Q: What does DFT (PBEsol) give for Li₂MgO₄Zr (I-4m2, no. 119)?
A: The heat of formation is -2.77 eV atom⁻¹.

Q: What does DFT (PBE) give for ordered Mg₀.₅Zn₀.₅F₂ (Cmmm, no. 65)?
A: The heat of formation is -2.91 eV atom⁻¹.

Task: estimate the DFT (PBEsol) result for TiCoNi2Al2 (Amm2).
Answer: heat of formation -0.57 eV atom⁻¹

Task: estimate the PBE+D3(BJ) result for Al₂GaIn₃N₆ (P31m, no. 157) (remark: doubtful: it includes the strain energy of another functional's geometry).
Answer: heat of formation -0.45 eV atom⁻¹

Q: What does rev-vdW-DF2 give for Sn3GeO4 (P21)?
A: The heat of formation is -1.33 eV atom⁻¹.

Task: estimate the DFT-LDA result for ordered W₀.₇₅Mo₀.₂₅Si₂ (Cmmm, no. 65) (remark: doubtful: it includes the strain energy of another functional's geometry).
Answer: heat of formation -0.46 eV atom⁻¹

Q: What does PET-OMat-S (machine-learned potential) give for Ru₂TaTi (P4/mmm, no. 123)?
A: The heat of formation is -0.53 eV atom⁻¹.

Q: What does DFT (PBE) give for TiW₃ (Cmmm, no. 65) (remark: doubtful: it includes the strain energy of another functional's geometry)?
A: The heat of formation is -0.01 eV atom⁻¹.

Task: estimate the DFT (PBE) result for TaNbAs3P (Cm).
Answer: heat of formation -0.54 eV atom⁻¹

Q: What does r2SCAN meta-GGA give for ordered MgZnSi₀.₅Ge₀.₅S₄ (C2/m, no. 12)?
A: The heat of formation is -0.82 eV atom⁻¹.

Q: What does SevenNet-0 (machine-learned potential) give for ordered Ge₀.₅Sn₀.₂₅Si₀.₂₅O₂ (Pmmm, no. 47)?
A: The heat of formation is -1.83 eV atom⁻¹.

Task: estimate the SevenNet-0 (machine-learned potential) result for AlAsGa₂P₂ (P3m1, no. 156).
Answer: heat of formation -0.48 eV atom⁻¹